ordered CuSbSe0.75S0.25Te in Pm by rev-vdW-DF2 (remark: doubtful: the gap is so narrow that the bands may be inverted) → average electron effective mass 0.08 m_0
C5FeSe5 in C2/c, -1% biaxial strain in the (100) plane by LDA → average electron effective mass 3.30 m_0
thiourea (CH4N2S) in Pnma, -1.2% strain applied along the [001] axis by rVV10 → average electron effective mass 1.55 m_0
C8H26Al2N4 in P-1 by rSCAN → average electron effective mass 1.11 m_0
ThTlAuSe3 in Cmcm by GGA-PBEsol → average electron effective mass 0.41 m_0
Y2Si2O7 (yttrium disilicate) in Fd-3m by GGA-PBEsol → average electron effective mass 1.21 m_0
NaCuIn2Se2Te2 in C2 by PBEsol+D3(BJ) (remark: doubtful: the gap is so narrow that the bands may be inverted) → average electron effective mass 0.05 m_0
C10H8Br2F2N2Pd in P-1, under 1 GPa pressure by r2SCAN+rVV10 → average electron effective mass 1.68 m_0
Na3Ba3As2Bi in P-62m, under 3 GPa pressure by GGA-PBEsol → average electron effective mass 0.22 m_0
ordered NaIn0.5Al0.5Te2 in I-4 by HSE → average electron effective mass 0.24 m_0
K2CdGeSe3S in Cmm2 by r²SCAN → average electron effective mass 0.50 m_0
MgK2SiSe4 in I-42m by GGA-PBEsol → average electron effective mass 0.27 m_0